{"formula": "Y2AuP2O", "sg": "C2/m", "case": "F substituting for O, 1 in 6", "xc": "DFT-PBEsol", "density of states within about 0.4 eV of the Fermi energy [states/eV per atom]": 0.159}
{"formula": "O1 Sc3 Zn1", "sg": "P63/m", "case": "carbon replacing oxygen (CO), 1 in 6", "xc": "DFT (r2SCAN)", "density of states within about 0.4 eV of the Fermi energy [states/eV per atom]": 0.742}
{"formula": "S3 Se1 V1 W1", "sg": "Imm2", "case": "neutral tungsten vacancy (Vac_W), 24-atom cell", "xc": "rVV10", "density of states within about 0.4 eV of the Fermi energy [states/eV per atom]": 0.406, "spin polarisation of the electronic states near the Fermi level [%]": -11.90, "total magnetization of the cell [μB]": 3.76, "largest atomic spin magnetic moment [μB]": 0.875}
{"formula": "B2 Hf1", "sg": "P-3m1", "case": "gallium replacing hafnium (GaHf), 1 in 18", "xc": "DFT-PBEsol", "remark": "doubtful: the k-mesh, or the interpolation on it, may be too coarse", "density of states within about 0.4 eV of the Fermi energy [states/eV per atom]": 0.084}
{"formula": "Cr2TiHf2N5", "sg": "R-3m", "case": "neutral Ti vacancy, 40-atom cell", "xc": "r2SCAN+rVV10", "density of states within about 0.4 eV of the Fermi energy [states/eV per atom]": 0.244, "spin polarisation of the electronic states near the Fermi level [%]": -11.56, "largest atomic spin magnetic moment [μB]": 2.482}
{"formula": "Ir3 Te2", "sg": "R32", "xc": "MS2", "density of states within about 0.4 eV of the Fermi energy [states/eV per atom]": 0.775}
{"formula": "Ag6 Au1 Pd1", "sg": "P-6m2", "case": "copper replacing gold (CuAu), 1 in 6", "xc": "hybrid DFT (HSE06)", "density of states within about 0.4 eV of the Fermi energy [states/eV per atom]": 0.221}
{"formula": "Cu3 Ir1 Rh3", "sg": "P63/m", "case": "neutral copper vacancy (VCu), 28-atom cell", "xc": "hybrid DFT (HSE06)", "density of states within about 0.4 eV of the Fermi energy [states/eV per atom]": 0.701}